Computed values

V4Si9 [#21] by r2SCAN (remark: the magnetic order is undecided) -> largest atom-resolved magnetic moment 0.36 Bohr magnetons, μ_0M_s 0.04 T, absolute spin polarisation at the Fermi level 8 %, FM stabilisation energy against the most favourable competing order 0.0 meV per magnetic atom
Ra2P [#122] by r2SCAN+D4 -> modulus of elasticity in shear 6 GPa, Young modulus 17 GPa